Computed values

[PBEsol] CuCoWTi in Pmmm, No. 47, -1% uniaxial strain parallel to [001]: calculated band gap = 0.00 eV